At the HSE06 level, AlNbPt2 (P4/mmm, #123) shows a calculated bandgap of 0.00 eV.
At the r2SCAN level, antiperovskite Cr3GaN shows a calculated bandgap of 0.00 eV.
At the GW (G0W0@r2SCAN) level, Co4P4SeS3 (R3) shows a calculated bandgap of 1.95 eV.
According to MS2, Ba2TiSnO6 (Fm-3m) has a calculated bandgap of 3.23 eV.
At the SCAN level, GeSi5C5Sn (P3m1) (+1.6% biaxial strain in the (0001) plane, other dimensions held) shows a calculated bandgap of 0.00 eV.
At the HSEsol level, Y2Au2Ga (Cmmm, #65) shows a calculated bandgap of 0.00 eV.
According to optB86b-vdW, Fr2AsOCl5 (I4mm, #107) has a calculated bandgap of 1.02 eV.
According to r2SCAN0, BaAu2SnS4 (I222, #23) has a calculated bandgap of 2.59 eV.